First-principles data

- TlBi2Cl7(100) (space group No. 2), Cl termination above Tl (out of TlCl) and Cl: r2SCAN+rVV10 computed gap at face 3.44 eV
- BaPd2S4(001) (space group No. 11), a half-occupied layer of Ba2S2 termination above S: r²SCAN computed gap at face 1.07 eV
- Cu2(AsO4)Cl(100) (space group No. 11), a half-occupied layer of Cu termination above Cl: r²SCAN computed gap at face 0.34 eV
- LaAu3F12(10-14) (space group No. 167), F (out of AuF2) termination above F, AuF (out of AuF2) and F: r²SCAN computed gap at face 2.24 eV
- Na2CN2 (space group C2/m), (20-1) surface, ending in N over Na: r²SCAN computed gap at face 3.46 eV
- BaPbSi2O6(130) (space group No. 63), 2 O (out of Si2O2) termination above O, 2 Si (out of Si2O2) and Pb: r²SCAN computed gap at face 4.28 eV
- MnSb2F12 (space group P-1), (010) surface, ending in half a plane of F over Sb, half a plane of F and Mn: r2SCAN+U+rVV10 computed gap at face 3.50 eV
- BaBi2F8(100) (space group No. 12), 2 F termination above F: r²SCAN computed gap at face 4.77 eV